Computed values

Formula	Case	Functional	Remark	Initial-state O 1s binding-energy shift (relative to its element's mean in the defect-free film) [eV]	Initial-state O 1s binding-energy shift (relative to the same atom without the defect) [eV]
a-In–Ga–Zn–O with cation ratio In:Ga:Zn = 2:1:3	O atom (neighbours Zn at 1.92 Å (which has 4 O), Ga at 2.07 Å (5 O), Zn at 2.24 Å (5 O), In at 2.30 Å (5 O), In at 2.34 Å (5 O); 2.88 Å from the defect) at an O vacancy (charge +2; the missing O was bonded to 3 In and 1 Zn; nearest metals In at 2.3 Å, In at 2.3 Å, In at 2.4 Å, Zn at 2.8 Å and Zn at 3.3 Å)	r2SCAN	not checked against measurements; a learned potential made the glass; without the cell's charged background, about 0.2 eV higher per unit of positive charge; with the core hole its sign may differ	0.50	0.37
amorphous InGaZnO4 generated with a cooling rate of 3 K/ps	O atom (bonded to 2 In and 1 Ga; 2.71 Å from the defect) at an O vacancy with one H 3.6 Å away (charge -1; as H on metal; the missing O was bonded to 2 In and 1 Zn; the metals nearest to the vacant site are Zn at 1.4 Å, Ga at 1.5 Å, In at 2.4 Å, Zn at 2.9 Å and Zn at 3.5 Å)	r2SCAN	not checked against measurements; a learned potential made the glass; metals trap two of the electrons, and in HSE06 such forms are almost never as stable as charge +1; without the cell's charged background, about 0.2 eV higher per unit of positive charge; with the core hole its sign may differ	0.01	-0.03
a-InGaO (In:Ga = 1:5)	O atom (bonded to 3 Ga; 2.82 Å from the defect) at an O vacancy (charge +2; the missing O was bonded to 1 In and 2 Ga; nearest metals Ga at 2.2 Å, In at 2.3 Å, Ga at 2.7 Å, Ga at 2.9 Å and Ga at 3.3 Å)	r2SCAN	not checked against measurements; a learned potential made the glass; without the cell's charged background, about 0.2 eV higher per unit of positive charge; with the core hole its sign may differ	0.52	0.48
a-GaZnO (Ga:Zn = 2:1)	O atom (bonded to 3 Ga; 2.64 Å from the defect) at an O vacancy holding one H (charge -1; as H on metal; the missing O was bonded to 2 Ga and 2 Zn; nearest metals Ga at 1.8 Å, Zn at 2.1 Å, Zn at 2.1 Å, Ga at 2.4 Å and Ga at 3.3 Å)	r2SCAN	not checked against measurements; a learned potential made the glass; metals trap two of the electrons; includes a lasting rearrangement of the glass; without the cell's charged background, about 0.2 eV higher per unit of positive charge; with the core hole its sign may differ	0.10	-0.32
a-In–Ga–Zn–O with cation ratio In:Ga:Zn = 2:3:1	O atom (neighbours Ga at 1.94 Å (which has 5 O), In at 2.14 Å (6 O), Zn at 2.14 Å (4 O), In at 2.17 Å (6 O); 4.0 Å from the defect) at an O vacancy holding one H (charge +1; as H on metal; the missing O was bonded to 2 Ga and 1 Zn; nearest metals Ga at 1.7 Å, Ga at 1.7 Å, Zn at 2.6 Å, Ga at 3.5 Å and Zn at 3.5 Å)	r2SCAN	not checked against measurements; a learned potential made the glass; includes a lasting rearrangement of the glass; without the cell's charged background, about 0.2 eV higher per unit of positive charge; with the core hole its sign may differ	0.10	0.56
amorphous In-Ga-Zn oxide (In:Ga:Zn = 1:4:1)	O atom (bonded to 2 Ga and 1 Zn; 3.46 Å from the defect) at interstitial H (charge +1; as a hydroxyl; nearest metals Ga at 2.3 Å, Ga at 2.6 Å, In at 2.7 Å, Zn at 3.0 Å and Ga at 3.2 Å)	r2SCAN	not checked against measurements; a learned potential made the glass; without the cell's charged background, about 0.2 eV higher per unit of positive charge; with the core hole its sign may differ	-0.09	0.02
a-In–Ga–Zn–O with cation ratio In:Ga:Zn = 10:1:1	O atom (bonded to 3 In; to 4 In without the defect; 3.91 Å from the defect) at interstitial H (charge +1; as a hydroxyl; nearest metals In at 2.4 Å, In at 2.6 Å, In at 2.7 Å, In at 2.8 Å and In at 3.1 Å)	r2SCAN	not checked against measurements; a learned potential made the glass; without the cell's charged background, about 0.2 eV higher per unit of positive charge; with the core hole its sign may differ	0.05	-0.08
amorphous In-Zn oxide (In:Zn = 2:1)	O atom (of a hydroxyl; neighbours Zn at 2.09 Å (which has 3 O), In at 2.33 Å (6 O), In at 2.35 Å (6 O); H at 0.982 Å; 0.98 Å from the defect) at interstitial H (charge -1; as a hydroxyl; nearest metals Zn at 2.4 Å, Zn at 2.6 Å, In at 2.7 Å, In at 2.8 Å and In at 2.8 Å)	r2SCAN	not checked against measurements; a learned potential made the glass; it may ionize in a larger cell; metals trap two of the electrons, and in HSE06 such forms are almost never as stable as charge +1; without the cell's charged background, about 0.2 eV higher per unit of positive charge; with the core hole its sign may differ	0.99	1.38
a-In–Ga–Zn–O with cation ratio In:Ga:Zn = 1:3:6	O atom (bonded to 1 In, 1 Ga and 1 Zn; 3.33 Å from the defect) at an O vacancy holding two H (charge +2; as one H on metal and a hydroxyl; the missing O was bonded to 3 In and 1 Zn; nearest metals In at 2.2 Å, In at 2.4 Å, Zn at 2.5 Å, In at 3.1 Å and In at 3.2 Å)	r2SCAN	not checked against measurements; a learned potential made the glass; without the cell's charged background, about 0.2 eV higher per unit of positive charge; with the core hole its sign may differ	-0.44	0.06
amorphous Ga-Zn oxide (Ga:Zn = 1:1)	O atom (bonded to 2 Ga and 1 Zn; 3.62 Å from the defect) at an O vacancy (charge 0; the missing O was bonded to 4 Zn; nearest metals Zn at 1.8 Å, Zn at 1.8 Å, Zn at 1.9 Å, Zn at 3.0 Å and Ga at 3.3 Å)	r2SCAN	not checked against measurements; a learned potential made the glass; with the core hole its sign may differ	0.38	-0.14
a-InGaO (In:Ga = 2:1)	O atom (bonded to 4 In; 3.97 Å from the defect) at an O vacancy holding one H (charge +1; as H on metal; the missing O was bonded to 2 In and 1 Ga; nearest metals Ga at 1.9 Å, In at 2.1 Å, In at 2.7 Å, In at 3.3 Å and In at 3.5 Å)	r2SCAN	not checked against measurements; a learned potential made the glass; without the cell's charged background, about 0.2 eV higher per unit of positive charge; with the core hole its sign may differ	0.44	-0.02
a-GaZnO (Ga:Zn = 5:1)	O atom (bonded to 1 Ga and 2 Zn; 3.49 Å from the defect) at an O vacancy holding one H (charge +1; as H on metal; the missing O was bonded to 3 Ga; nearest metals Ga at 1.9 Å, Ga at 2.0 Å, Ga at 2.3 Å, Ga at 3.4 Å and Ga at 3.4 Å)	r2SCAN	not checked against measurements; a learned potential made the glass; without the cell's charged background, about 0.2 eV higher per unit of positive charge; with the core hole its sign may differ	-0.24	0.12